Calculated properties

At the r2SCAN level, ErAg2In intermetallic in #225 shows a formation energy from the elements of -0.41 eV/atom.